Calculated properties

crystal	case	theory	remark	l = 0 component of the spin population in the atom's PAW augmentation sphere [electrons]	p-orbital spin population in the atom's PAW sphere [electrons]	on-site d spin population (PAW sphere) [electrons]
a-InGaZnO₄	In atom (neighbours O at 2.01, 2.07, 2.09 and 2.17 Å; nearest metal Ga at 3.34 Å; 3.97 Å from the defect) at interstitial H (charge 0; as H on metal; nearest metals Zn at 1.8 Å, Zn at 2.7 Å, Ga at 3.0 Å, Ga at 3.3 Å and Ga at 3.3 Å)	LAK on r2SCAN geometries	a learned potential made the glass; this form is never the stable one in HSE06	-0.001	0.000	0.000